Relaxed structures from a DFT study of Y on C's site in C (Fd-3m)

They can include metastable forms and reference structures, such as a clean host or a free molecule. Learned potentials proposed many of the starting structures, and made any amorphous part.

A periodic cell (C215Y, charge -1), relaxed in HSE06:
216
Lattice="0 0 10.6793 0 -10.6793 0 10.6793 0 0" pbc="T T T"
C 4.005 -10.234 0.448
C 2.226 -8.455 0.444
C 0.444 -6.674 0.444
C 4.002 -6.671 0.448
C 2.229 -4.898 0.448
C 5.781 -4.892 0.448
C 9.345 -4.895 0.448
C 4.008 -3.119 0.448
C 7.565 -3.116 0.444
C 5.784 -1.334 0.444
C 0.498 -10.271 0.498
C 7.511 -10.198 0.498
C 5.764 -8.444 0.455
C 9.308 -8.401 0.498
C 7.554 -6.654 0.455
C 0.455 -3.136 0.455
C 9.381 -1.388 0.498
C 2.246 -1.345 0.455
C 3.119 -9.344 1.34
C 10.23 -9.349 1.344
C 1.333 -7.567 1.333
C 4.886 -7.559 1.341
C 3.114 -5.786 1.336
C 6.669 -5.776 1.341
C 10.235 -5.781 1.34
C 1.341 -4.014 1.341
C 4.896 -4.004 1.336
C 8.454 -4.009 1.34
C 3.124 -2.231 1.341
C 6.677 -2.223 1.333
C 4.891 -0.445 1.34
C 8.459 -0.44 1.344
C 6.627 -9.346 1.382
C 8.456 -7.517 1.382
C 10.233 -2.272 1.382
C 1.382 -0.443 1.382
C 9.345 -10.234 2.233
C 0.444 -8.455 2.226
C 4.002 -8.451 2.229
C 7.554 -8.444 2.246
C 2.224 -6.675 2.224
C 5.781 -6.671 2.228
C 0.448 -4.898 2.229
C 4.005 -4.895 2.226
C 7.561 -4.892 2.229
C 2.228 -3.118 2.228
C 5.785 -3.114 2.224
C 0.455 -1.345 2.246
C 4.008 -1.338 2.229
C 7.565 -1.334 2.226
C 2.251 -10.238 2.25
C 5.759 -10.231 2.25
C 9.341 -6.649 2.25
C 9.348 -3.141 2.25
C 1.341 -9.344 3.118
C 4.883 -9.344 3.126
C 8.451 -9.341 3.121
C 3.114 -7.563 3.114
C 6.669 -7.559 3.123
C 10.235 -7.559 3.118
C 1.337 -5.786 3.114
C 4.893 -5.783 3.116
C 8.454 -5.773 3.126
C 3.116 -4.006 3.116
C 6.673 -4.004 3.114
C 10.235 -4.016 3.126
C 1.341 -2.231 3.123
C 4.896 -2.227 3.114
C 8.454 -2.231 3.118
C 3.126 -0.445 3.126
C 6.669 -0.445 3.118
C 10.238 -0.449 3.121
C 0.448 -10.234 4.005
C 4.005 -10.234 4.005
C 7.562 -10.234 4.005
C 2.229 -8.451 4.002
C 5.781 -8.451 4.008
C 9.345 -8.452 4.005
C 0.448 -6.671 4.002
C 4.005 -6.673 4.005
C 7.561 -6.671 4.008
C 2.226 -4.895 4.005
C 5.783 -4.895 4.005
C 9.345 -4.895 4.005
C 0.448 -3.119 4.008
C 4.005 -3.116 4.005
C 7.561 -3.119 4.002
C 2.229 -1.338 4.008
C 5.781 -1.338 4.002
C 9.345 -1.338 4.005
C 3.126 -9.344 4.883
C 6.669 -9.344 4.891
C 10.238 -9.341 4.888
C 1.341 -7.559 4.886
C 4.896 -7.563 4.895
C 8.454 -7.559 4.891
C 3.116 -5.783 4.893
C 6.673 -5.786 4.895
C 10.235 -5.773 4.883
C 1.337 -4.004 4.895
C 4.893 -4.006 4.893
C 8.454 -4.016 4.883
C 3.114 -2.227 4.895
C 6.669 -2.231 4.886
C 10.235 -2.231 4.891
C 1.341 -0.445 4.891
C 4.883 -0.445 4.883
C 8.451 -0.449 4.888
C 2.251 -10.231 5.759
C 5.759 -10.238 5.759
C 9.344 -10.234 5.777
C 4.008 -8.451 5.781
C 7.565 -8.455 5.784
C 0.455 -8.444 5.764
C 2.228 -6.671 5.781
C 5.785 -6.675 5.785
C 9.348 -6.649 5.759
C 0.448 -4.892 5.781
C 4.005 -4.895 5.783
C 7.561 -4.898 5.781
C 2.224 -3.114 5.785
C 5.781 -3.118 5.781
C 9.341 -3.141 5.759
C 0.444 -1.334 5.784
C 4.002 -1.338 5.781
C 7.554 -1.345 5.764
C 1.382 -9.346 6.627
C 10.233 -7.517 6.627
C 8.456 -2.272 6.627
C 6.627 -0.443 6.627
C 4.891 -9.344 6.669
C 8.459 -9.349 6.665
C 3.124 -7.559 6.669
C 6.677 -7.567 6.676
C 1.341 -5.776 6.669
C 4.896 -5.786 6.673
C 8.454 -5.781 6.669
C 3.114 -4.004 6.673
C 6.669 -4.014 6.669
C 10.235 -4.009 6.669
C 1.333 -2.223 6.676
C 4.886 -2.231 6.669
C 3.119 -0.445 6.669
C 10.23 -0.44 6.665
C 7.511 -10.271 7.511
C 0.498 -10.198 7.511
C 9.381 -8.401 7.511
C 9.308 -1.388 7.511
C 4.005 -10.234 7.561
C 5.784 -8.455 7.565
C 2.246 -8.444 7.554
C 0.455 -6.654 7.554
C 4.008 -6.671 7.561
C 7.565 -6.674 7.565
C 2.229 -4.892 7.561
C 5.781 -4.898 7.561
C 9.345 -4.895 7.561
C 0.444 -3.116 7.565
C 4.002 -3.119 7.561
C 7.554 -3.136 7.554
C 2.226 -1.334 7.565
C 5.764 -1.345 7.554
C 10.489 -9.09 8.2
C 8.2 -0.699 8.2
C 3.121 -9.341 8.451
C 6.665 -9.349 8.459
C 4.891 -7.559 8.454
C 8.459 -7.555 8.459
C 1.382 -7.517 8.456
C 3.126 -5.773 8.454
C 6.669 -5.781 8.454
C 10.238 -5.779 8.451
C 1.341 -4.009 8.454
C 4.883 -4.016 8.454
C 8.451 -4.011 8.451
C 6.627 -2.272 8.456
C 3.119 -2.231 8.454
C 10.23 -2.234 8.459
C 1.345 -0.44 8.459
C 4.889 -0.449 8.451
C 2.233 -10.234 9.344
C 5.777 -10.234 9.344
Y 9.345 -10.235 9.344
C 4.005 -8.452 9.344
C 0.498 -8.401 9.308
C 9.345 -6.667 9.344
C 2.251 -6.649 9.341
C 5.759 -6.649 9.348
C 0.448 -4.895 9.344
C 4.005 -4.895 9.344
C 7.562 -4.895 9.344
C 2.251 -3.141 9.348
C 5.759 -3.141 9.341
C 9.344 -3.123 9.344
C 7.511 -1.388 9.308
C 4.005 -1.338 9.344
C 7.511 -8.401 9.38
C 0.498 -1.388 9.38
C 1.345 -9.349 10.23
C 4.889 -9.341 10.238
C 3.119 -7.559 10.234
C 10.23 -7.555 10.23
C 6.627 -7.517 10.232
C 1.341 -5.781 10.234
C 4.883 -5.773 10.234
C 8.451 -5.779 10.238
C 3.126 -4.016 10.234
C 6.669 -4.009 10.234
C 10.238 -4.011 10.238
C 1.382 -2.272 10.232
C 4.891 -2.231 10.234
C 8.459 -2.234 10.23
C 3.121 -0.449 10.238
C 6.665 -0.44 10.23
C 8.201 -9.09 10.488
C 10.489 -0.699 10.489

A periodic cell (C215Y, net moment 1 μB), relaxed in HSE06:
216
Lattice="0 0 10.6793 0 -10.6793 0 10.6793 0 0" pbc="T T T"
Y 4.005 -6.675 0.146
C 0.408 -10.272 0.445
C 3.997 -10.245 0.447
C 7.577 -10.247 0.448
C 2.14 -8.54 0.434
C 9.339 -8.458 0.445
C 0.435 -6.683 0.447
C 7.575 -6.667 0.447
C 9.35 -4.891 0.445
C 5.87 -4.81 0.434
C 0.433 -3.103 0.448
C 4.013 -3.105 0.447
C 7.602 -3.078 0.445
C 2.221 -1.34 0.445
C 5.788 -1.33 0.445
C 9.345 -1.335 0.445
C 5.809 -8.479 0.481
C 2.201 -4.871 0.481
C 3.108 -9.362 1.337
C 6.7 -9.37 1.335
C 10.224 -9.354 1.336
C 1.318 -7.572 1.337
C 8.458 -7.565 1.338
C 6.692 -5.777 1.337
C 10.232 -5.785 1.338
C 1.31 -3.979 1.335
C 4.902 -3.988 1.337
C 8.466 -3.996 1.336
C 3.115 -2.222 1.338
C 6.684 -2.214 1.336
C 10.229 -2.22 1.335
C 1.326 -0.456 1.336
C 8.46 -0.45 1.335
C 4.895 -0.448 1.338
C 5.054 -7.723 1.54
C 2.956 -5.626 1.54
C 2.22 -10.243 2.228
C 5.786 -10.244 2.232
C 9.341 -10.238 2.228
C 0.436 -8.46 2.228
C 7.574 -8.456 2.232
C 9.345 -6.675 2.228
C 0.436 -4.893 2.232
C 7.573 -4.889 2.228
C 2.224 -3.106 2.232
C 5.79 -3.106 2.228
C 9.348 -3.112 2.228
C 0.442 -1.338 2.228
C 4.005 -1.335 2.228
C 7.568 -1.332 2.228
C 4.019 -8.489 2.27
C 2.19 -6.661 2.269
C 5.82 -6.689 2.27
C 3.991 -4.86 2.269
C 4.886 -9.379 3.15
C 1.332 -9.348 3.116
C 8.456 -9.347 3.118
C 3.112 -7.568 3.128
C 6.709 -7.556 3.15
C 10.228 -7.567 3.12
C 1.301 -5.794 3.15
C 4.898 -5.781 3.128
C 8.461 -5.782 3.12
C 3.124 -3.971 3.15
C 6.678 -4.002 3.116
C 10.233 -4.003 3.118
C 1.333 -2.224 3.118
C 4.897 -2.219 3.12
C 8.456 -2.224 3.115
C 3.113 -0.451 3.12
C 6.677 -0.446 3.118
C 10.233 -0.447 3.115
C 4.005 -10.254 4.023
C 0.442 -10.238 4.004
C 7.564 -10.234 4.006
C 2.222 -8.458 4.009
C 5.789 -8.459 4.017
C 9.342 -8.457 4.007
C 0.426 -6.675 4.023
C 4.005 -6.675 4.01
C 7.584 -6.675 4.023
C 2.221 -4.891 4.017
C 5.788 -4.892 4.009
C 9.347 -4.892 4.007
C 0.446 -3.115 4.006
C 4.005 -3.096 4.023
C 7.568 -3.112 4.004
C 2.222 -1.337 4.007
C 5.788 -1.333 4.007
C 9.345 -1.335 4.005
C 3.111 -9.352 4.897
C 6.676 -9.346 4.898
C 10.231 -9.348 4.891
C 1.328 -7.568 4.897
C 4.896 -7.566 4.897
C 8.461 -7.563 4.901
C 3.114 -5.784 4.897
C 6.682 -5.781 4.897
C 10.228 -5.786 4.901
C 1.334 -4.004 4.898
C 4.898 -3.997 4.897
C 8.458 -4.002 4.891
C 3.116 -2.219 4.901
C 6.678 -2.221 4.891
C 10.235 -2.226 4.893
C 4.894 -0.451 4.901
C 1.332 -0.449 4.891
C 8.454 -0.445 4.893
C 2.219 -10.243 5.778
C 5.786 -10.234 5.785
C 9.341 -10.236 5.782
C 0.437 -8.46 5.778
C 4.003 -8.458 5.782
C 7.564 -8.456 5.785
C 2.222 -6.677 5.782
C 5.788 -6.673 5.782
C 9.345 -6.675 5.78
C 0.445 -4.894 5.785
C 4.007 -4.891 5.782
C 7.573 -4.889 5.778
C 2.224 -3.115 5.785
C 5.79 -3.107 5.778
C 9.348 -3.113 5.782
C 0.444 -1.338 5.782
C 4.005 -1.335 5.78
C 7.566 -1.332 5.782
C 1.324 -9.356 6.66
C 4.892 -9.348 6.67
C 8.45 -9.345 6.672
C 3.109 -7.571 6.664
C 6.678 -7.561 6.67
C 10.22 -7.567 6.66
C 1.332 -5.788 6.67
C 4.901 -5.779 6.664
C 8.469 -5.782 6.66
C 3.118 -4.002 6.67
C 6.686 -3.993 6.66
C 10.239 -4.004 6.672
C 1.335 -2.23 6.672
C 4.898 -2.211 6.66
C 8.458 -2.221 6.67
C 3.112 -0.459 6.66
C 6.675 -0.44 6.672
C 10.231 -0.449 6.67
C 3.999 -10.261 7.537
C 2.207 -8.472 7.535
C 0.418 -6.68 7.537
C 4.005 -6.675 7.549
C 7.592 -6.669 7.537
C 5.802 -4.877 7.535
C 4.01 -3.088 7.537
C 0.437 -10.243 7.558
C 7.562 -10.231 7.563
C 5.783 -8.452 7.565
C 9.337 -8.459 7.558
C 2.227 -4.897 7.565
C 9.352 -4.891 7.558
C 0.448 -3.118 7.563
C 7.573 -3.107 7.558
C 2.221 -1.343 7.558
C 5.789 -1.327 7.558
C 9.345 -1.335 7.561
C 3.098 -9.403 8.399
C 10.217 -9.356 8.445
C 1.277 -7.581 8.399
C 4.883 -7.553 8.442
C 8.456 -7.563 8.448
C 3.127 -5.796 8.442
C 6.733 -5.768 8.399
C 10.233 -5.786 8.448
C 8.472 -3.994 8.445
C 4.911 -3.947 8.4
C 3.117 -2.223 8.448
C 6.686 -2.207 8.445
C 1.324 -0.463 8.445
C 4.893 -0.447 8.448
C 6.67 -9.34 8.457
C 1.34 -4.01 8.457
C 10.237 -2.228 8.451
C 8.452 -0.442 8.451
C 2.203 -10.269 9.332
C 5.78 -10.232 9.344
C 9.335 -10.24 9.34
C 0.41 -8.477 9.332
C 3.955 -8.529 9.289
C 7.562 -8.45 9.344
C 2.151 -6.725 9.289
C 9.345 -6.675 9.34
C 5.859 -6.625 9.289
C 0.448 -4.899 9.344
C 7.599 -4.872 9.332
C 4.055 -4.821 9.289
C 2.23 -3.117 9.344
C 5.807 -3.08 9.332
C 9.354 -3.109 9.34
C 0.439 -1.344 9.34
C 4.005 -1.335 9.34
C 7.57 -1.326 9.34
C 2.777 -7.903 9.966
C 5.233 -5.447 9.966
C 1.265 -9.414 10.235
C 4.88 -9.355 10.241
C 8.452 -9.347 10.234
C 10.224 -7.572 10.231
C 6.685 -7.55 10.241
C 1.325 -5.8 10.241
C 8.465 -5.777 10.231
C 3.13 -3.995 10.241
C 10.237 -4.003 10.234
C 6.745 -3.935 10.235
C 1.333 -2.228 10.234
C 4.902 -2.214 10.231
C 8.471 -2.208 10.233
C 3.108 -0.456 10.231
C 10.218 -0.462 10.233
C 6.677 -0.442 10.234

A periodic cell (C215Y, charge +1), relaxed in HSE06:
216
Lattice="0 0 10.6793 0 -10.6793 0 10.6793 0 0" pbc="T T T"
C 1.867 -4.611 0.087
C 4.15 -6.868 0.299
C 0.437 -10.236 0.441
C 4.006 -10.236 0.444
C 7.57 -10.24 0.446
C 2.221 -8.469 0.441
C 9.338 -8.46 0.443
C 0.425 -6.68 0.441
C 7.568 -6.678 0.444
C 9.333 -4.891 0.438
C 0.386 -3.058 0.422
C 7.567 -3.108 0.446
C 2.218 -1.322 0.439
C 5.788 -1.329 0.448
C 9.331 -1.321 0.441
C 5.817 -8.488 0.452
C 5.798 -4.902 0.458
C 3.993 -3.097 0.457
C 3.115 -9.35 1.335
C 6.693 -9.361 1.335
C 10.216 -9.361 1.335
C 1.302 -7.61 1.347
C 4.928 -7.61 1.323
C 8.454 -7.568 1.335
C 6.686 -5.787 1.343
C 10.223 -5.787 1.327
Y 3.115 -5.459 1.335
C 1.261 -3.951 1.295
C 8.454 -4 1.335
C 3.115 -2.205 1.335
C 6.7 -2.198 1.338
C 10.209 -2.198 1.332
C 1.331 -0.441 1.333
C 4.899 -0.441 1.337
C 8.454 -0.44 1.335
C 4.968 -3.951 1.375
C 2.224 -10.236 2.226
C 5.792 -10.236 2.228
C 9.339 -10.24 2.224
C 0.412 -8.488 2.218
C 4.009 -8.469 2.229
C 7.571 -8.46 2.227
C 5.804 -6.68 2.229
C 9.341 -6.678 2.226
C 0.432 -4.902 2.212
C 7.576 -4.891 2.232
C 2.236 -3.097 2.213
C 5.844 -3.058 2.248
C 9.342 -3.108 2.224
C 0.442 -1.329 2.222
C 4.011 -1.322 2.231
C 7.578 -1.321 2.229
C 2.079 -6.868 2.371
C 4.363 -4.611 2.583
C 1.331 -9.355 3.119
C 4.899 -9.349 3.119
C 8.457 -9.346 3.118
C 3.103 -7.61 3.148
C 6.684 -7.569 3.121
C 10.225 -7.571 3.117
C 1.311 -5.819 3.138
C 8.46 -5.785 3.119
C 6.712 -3.991 3.138
C 10.235 -4.003 3.112
C 1.335 -2.222 3.115
C 4.913 -2.192 3.134
C 8.463 -2.217 3.119
C 3.116 -0.441 3.119
C 6.683 -0.438 3.121
C 10.234 -0.444 3.116
C 4.975 -5.788 3.195
C 3.154 -3.951 3.188
C 0.444 -10.237 4.006
C 4.008 -10.236 4.013
C 7.569 -10.23 4.008
C 2.232 -8.488 4.038
C 5.788 -8.456 4.008
C 9.343 -8.457 4.007
C 0.42 -6.675 4.03
C 4.009 -6.68 4.024
C 7.575 -6.677 4.013
C 2.238 -4.902 4.018
C 9.347 -4.895 4.008
C 0.449 -3.116 4.001
C 7.584 -3.104 4.017
C 2.228 -1.329 4.008
C 5.798 -1.318 4.018
C 9.349 -1.332 4.006
C 5.853 -4.888 4.074
C 4.028 -3.058 4.064
C 3.115 -9.361 4.913
C 6.678 -9.343 4.898
C 10.235 -9.345 4.895
C 1.333 -7.571 4.904
C 4.9 -7.569 4.904
C 8.457 -7.568 4.898
C 3.122 -5.787 4.907
C 6.709 -5.787 4.929
C 10.223 -5.787 4.906
C 1.338 -4.003 4.894
C 4.917 -3.991 4.932
C 8.464 -4 4.901
C 3.118 -2.198 4.92
C 6.683 -2.217 4.904
C 10.237 -2.223 4.892
C 1.333 -0.444 4.895
C 4.9 -0.438 4.904
C 8.458 -0.442 4.897
C 2.226 -10.24 5.79
C 5.788 -10.23 5.789
C 9.345 -10.232 5.784
C 0.442 -8.457 5.786
C 4.007 -8.46 5.791
C 7.566 -8.455 5.786
C 2.224 -6.678 5.788
C 5.793 -6.677 5.795
C 9.34 -6.675 5.789
C 0.442 -4.895 5.782
C 4.012 -4.891 5.796
C 7.58 -4.893 5.8
C 2.226 -3.108 5.787
C 5.797 -3.104 5.804
C 9.347 -3.111 5.782
C 0.444 -1.332 5.78
C 4.008 -1.321 5.798
C 7.568 -1.329 5.789
C 1.332 -9.346 6.672
C 4.898 -9.346 6.677
C 8.454 -9.344 6.675
C 3.115 -7.568 6.675
C 6.678 -7.568 6.678
C 10.231 -7.568 6.672
C 1.331 -5.785 6.669
C 4.899 -5.785 6.68
C 8.454 -5.785 6.675
C 3.115 -4 6.675
C 6.681 -4 6.684
C 10.228 -4 6.665
C 1.33 -2.217 6.667
C 4.899 -2.217 6.683
C 8.454 -2.221 6.675
C 3.115 -0.44 6.675
C 6.676 -0.442 6.678
C 10.233 -0.442 6.671
C 9.329 -4.893 7.549
C 0.433 -3.104 7.546
C 0.442 -10.23 7.56
C 4.004 -10.24 7.559
C 7.564 -10.232 7.565
C 2.223 -8.46 7.558
C 5.787 -8.457 7.563
C 9.343 -8.455 7.563
C 0.437 -6.677 7.554
C 4.006 -6.678 7.561
C 7.569 -6.675 7.56
C 2.218 -4.891 7.553
C 5.787 -4.895 7.567
C 4.004 -3.108 7.563
C 7.562 -3.111 7.567
C 2.221 -1.321 7.551
C 5.786 -1.332 7.569
C 9.34 -1.329 7.561
C 3.115 -9.361 8.436
C 1.329 -7.569 8.445
C 4.896 -7.571 8.446
C 3.107 -5.787 8.443
C 6.686 -5.787 8.443
C 10.2 -5.787 8.42
C 1.312 -3.991 8.417
C 8.445 -4 8.449
C 3.112 -2.198 8.429
C 10.226 -2.217 8.446
C 1.329 -0.438 8.446
C 6.674 -9.345 8.455
C 10.231 -9.343 8.451
C 8.452 -7.568 8.451
C 4.892 -4.003 8.455
C 6.672 -2.223 8.457
C 4.896 -0.444 8.454
C 8.451 -0.442 8.453
C 2.221 -10.236 9.337
C 5.786 -10.237 9.343
C 9.34 -10.23 9.341
C 0.442 -8.456 9.341
C 3.998 -8.488 9.312
C 7.566 -8.457 9.342
C 2.221 -6.68 9.325
C 5.809 -6.675 9.32
C 9.334 -6.677 9.336
C 0.376 -4.888 9.276
C 3.992 -4.902 9.331
C 7.562 -4.895 9.342
C 2.202 -3.058 9.285
C 5.781 -3.116 9.349
C 9.325 -3.104 9.332
C 0.432 -1.318 9.332
C 4.002 -1.329 9.341
C 7.56 -1.332 9.344
C 4.899 -9.355 10.23
C 1.331 -9.349 10.231
C 8.452 -9.346 10.231
C 3.126 -7.61 10.201
C 6.684 -7.571 10.233
C 10.225 -7.569 10.229
C 1.255 -5.788 10.154
C 4.918 -5.819 10.211
C 8.449 -5.785 10.231
C 3.075 -3.951 10.161
C 6.674 -4.003 10.237
C 10.197 -3.991 10.212
C 1.316 -2.192 10.216
C 4.894 -2.222 10.235
C 8.446 -2.217 10.23
C 3.113 -0.441 10.231
C 6.675 -0.444 10.233
C 10.226 -0.438 10.229

A periodic cell (C215Y, charge +2, net moment 3 μB), relaxed in HSE06:
216
Lattice="0 0 10.6793 0 -10.6793 0 10.6793 0 0" pbc="T T T"
C 4.004 -10.262 0.417
C 0.444 -10.235 0.444
C 7.567 -10.237 0.442
C 2.227 -8.456 0.426
C 5.813 -8.453 0.417
C 9.338 -8.455 0.44
C 0.391 -6.662 0.389
C 4.006 -6.677 0.426
C 7.567 -6.673 0.439
C 5.786 -4.894 0.444
C 9.331 -4.885 0.434
C 2.213 -4.841 0.389
C 0.435 -3.101 0.434
C 4.005 -3.108 0.44
C 7.562 -3.112 0.443
C 2.223 -1.337 0.439
C 5.787 -1.337 0.442
C 9.341 -1.332 0.443
C 3.129 -9.377 1.302
C 6.684 -9.349 1.33
C 10.229 -9.349 1.331
C 1.284 -7.557 1.27
C 4.927 -7.579 1.302
C 8.451 -7.565 1.331
C 6.68 -5.781 1.332
C 10.206 -5.772 1.318
C 3.108 -5.734 1.27
C 1.323 -3.977 1.318
C 4.899 -3.999 1.331
C 8.45 -3.998 1.33
C 3.115 -2.222 1.331
C 6.676 -2.223 1.332
C 10.227 -2.22 1.33
C 1.331 -0.451 1.332
C 4.899 -0.454 1.33
C 8.453 -0.447 1.332
C 1.94 -6.389 1.892
C 4.152 -8.601 2.078
C 2.227 -10.253 2.224
C 5.813 -10.262 2.226
C 9.338 -10.239 2.224
C 0.427 -8.452 2.228
C 7.568 -8.457 2.222
C 5.804 -6.677 2.224
C 9.334 -6.671 2.218
C 4.002 -4.877 2.228
C 7.569 -4.888 2.223
C 0.394 -4.844 2.204
C 2.221 -3.105 2.218
C 5.79 -3.108 2.224
C 9.333 -3.104 2.221
C 0.438 -1.34 2.223
C 4.007 -1.339 2.222
C 7.569 -1.339 2.225
C 1.284 -9.41 3.122
C 4.927 -9.377 3.1
C 8.451 -9.349 3.115
C 6.686 -7.564 3.116
C 10.218 -7.568 3.111
C 8.455 -5.78 3.114
C 1.281 -5.731 3.08
C 4.96 -5.734 3.122
C 3.118 -3.989 3.111
C 6.699 -3.979 3.113
C 10.213 -3.983 3.113
C 1.331 -2.225 3.114
C 4.899 -2.222 3.115
C 8.452 -2.223 3.114
C 3.114 -0.457 3.116
C 6.688 -0.459 3.114
C 10.209 -0.47 3.113
Y 2.97 -7.42 3.259
C 0.391 -10.29 4.017
C 4.006 -10.253 4.002
C 7.567 -10.24 4.006
C 5.804 -8.456 4.002
C 9.334 -8.461 4.008
C 0.426 -6.686 3.993
C 7.573 -6.671 4.008
C 2.237 -4.876 3.993
C 9.342 -4.89 4.003
C 5.84 -4.841 4.017
C 0.441 -3.113 4.003
C 4.011 -3.105 4.008
C 7.576 -3.103 4.007
C 2.221 -1.344 4.008
C 5.79 -1.337 4.006
C 9.333 -1.346 4.007
C 1.94 -8.787 4.29
C 4.337 -6.389 4.29
C 3.108 -9.41 4.946
C 10.206 -9.362 4.907
C 6.68 -9.348 4.898
C 1.281 -7.599 4.949
C 4.96 -7.557 4.946
C 8.455 -7.565 4.899
C 6.705 -5.771 4.909
C 10.233 -5.784 4.895
C 3.149 -5.731 4.949
C 1.334 -4.003 4.895
C 4.912 -3.977 4.907
C 8.46 -4 4.898
C 3.116 -2.225 4.899
C 6.68 -2.22 4.899
C 10.229 -2.23 4.898
C 1.321 -0.475 4.909
C 4.898 -0.451 4.898
C 8.449 -0.451 4.899
C 2.213 -10.29 5.839
C 5.786 -10.235 5.786
C 9.331 -10.245 5.794
C 0.394 -8.475 5.835
C 4.002 -8.452 5.802
C 7.569 -8.457 5.792
C 2.237 -6.686 5.804
C 5.84 -6.662 5.839
C 9.342 -6.676 5.789
C 0.448 -4.897 5.782
C 7.579 -4.886 5.794
C 4.026 -4.844 5.835
C 2.226 -3.113 5.789
C 5.795 -3.101 5.794
C 9.346 -3.116 5.787
C 0.436 -1.35 5.794
C 4.007 -1.34 5.792
C 7.564 -1.334 5.788
C 1.323 -9.362 6.703
C 4.899 -9.349 6.68
C 8.45 -9.349 6.682
C 3.118 -7.568 6.691
C 6.699 -7.566 6.7
C 10.213 -7.567 6.696
C 1.334 -5.784 6.676
C 4.912 -5.772 6.703
C 8.46 -5.781 6.68
C 3.117 -3.983 6.696
C 6.681 -3.999 6.68
C 10.235 -4.005 6.674
C 1.331 -2.23 6.68
C 4.9 -2.22 6.682
C 8.454 -2.225 6.677
C 3.116 -0.47 6.7
C 10.228 -0.452 6.68
C 6.675 -0.445 6.678
C 0.435 -10.245 7.578
C 4.005 -10.239 7.571
C 7.562 -10.236 7.568
C 2.221 -8.461 7.575
C 5.79 -8.455 7.571
C 9.333 -8.458 7.576
C 0.441 -6.676 7.567
C 4.011 -6.671 7.575
C 7.576 -6.672 7.576
C 2.226 -4.89 7.567
C 5.795 -4.885 7.578
C 9.346 -4.892 7.563
C 0.443 -3.116 7.563
C 4.008 -3.104 7.576
C 7.567 -3.111 7.568
C 2.223 -1.346 7.576
C 5.787 -1.332 7.568
C 9.341 -1.337 7.568
C 10.229 -5.781 8.449
C 1.331 -4 8.449
C 3.115 -9.349 8.457
C 6.676 -9.347 8.456
C 10.227 -9.349 8.459
C 1.331 -7.565 8.454
C 4.899 -7.565 8.457
C 8.452 -7.565 8.456
C 3.116 -5.78 8.454
C 6.68 -5.78 8.46
C 4.9 -3.998 8.459
C 8.454 -4.002 8.454
C 3.115 -2.223 8.457
C 6.676 -2.223 8.457
C 10.232 -2.225 8.454
C 1.331 -0.451 8.46
C 4.898 -0.447 8.456
C 8.452 -0.446 8.457
C 2.223 -10.24 9.342
C 5.787 -10.237 9.342
C 9.341 -10.236 9.347
C 0.438 -8.457 9.34
C 4.007 -8.457 9.341
C 7.569 -8.455 9.34
C 2.221 -6.671 9.335
C 5.79 -6.673 9.342
C 9.333 -6.672 9.333
C 0.436 -4.886 9.33
C 4.007 -4.888 9.34
C 7.564 -4.891 9.345
C 2.223 -3.104 9.333
C 5.787 -3.112 9.347
C 9.341 -3.111 9.342
C 0.441 -1.334 9.345
C 4.005 -1.339 9.34
C 7.564 -1.334 9.345
C 1.331 -9.348 10.228
C 4.899 -9.349 10.225
C 8.453 -9.347 10.233
C 3.114 -7.564 10.223
C 6.688 -7.565 10.221
C 10.209 -7.566 10.21
C 1.321 -5.771 10.204
C 4.898 -5.781 10.228
C 8.449 -5.78 10.228
C 3.116 -3.979 10.21
C 6.675 -4.002 10.234
C 10.228 -3.999 10.228
C 1.331 -2.22 10.228
C 4.898 -2.223 10.233
C 8.452 -2.223 10.233
C 3.116 -0.459 10.221
C 6.675 -0.445 10.234
C 10.231 -0.445 10.234
